At the r²SCAN level, a (110)-oriented surface of tetragonal ordered Hf₀.₂₅Zr₀.₇₅N (space group No. 123) (4.5 Å thick film) shows a surface energy σ of 1.58 J m⁻².
According to DFT-LDA, a (100)-oriented surface of tetragonal CdSn₄Se₅ (space group No. 87) (9.3 Å thick film) (remark: doubtful: it includes the strain energy of another functional's geometry) has a surface energy σ of 0.53 J m⁻².
According to GGA-PBEsol, the (100) surface of Co3Ni (space group Pmmn) (6.0 Å film) has a surface energy σ of 2.54 J m⁻².
According to rev-vdW-DF2, a (010)-oriented surface of monoclinic Mg₂HgSe₃ (space group No. 9) (6.4 Å thick film) (remark: doubtful: it includes the strain energy of another functional's geometry) has a surface energy σ of 0.46 J m⁻².
At the r2SCAN+rVV10 level, the (11-20) surface of La2NiTiO6 (space group R-3) (11.1 Å film) (remark: not the ground state; doubtful: it includes the strain energy of another functional's geometry) shows a surface energy σ of 1.42 J m⁻².
At the DFT-LDA level, a (11-20)-oriented surface of trigonal ordered Hg₀.₅Zn₀.₅S₀.₇₅Te₀.₂₅ (space group No. 156) (4.0 Å thick film) (remark: doubtful: it includes the strain energy of another functional's geometry) shows a surface energy σ of 0.22 J m⁻².
According to r²SCAN, a (110)-oriented surface of monoclinic V₆C₅ (space group No. 12) (4.2 Å thick film) has a surface energy σ of 3.14 J m⁻².
According to HISS, a (001)-oriented surface of tetragonal ordered Rb₀.₅Li₀.₅Br (space group No. 129) (9.6 Å thick film) (remark: doubtful: it includes the strain energy of another functional's geometry) has a surface energy σ of 0.09 J m⁻².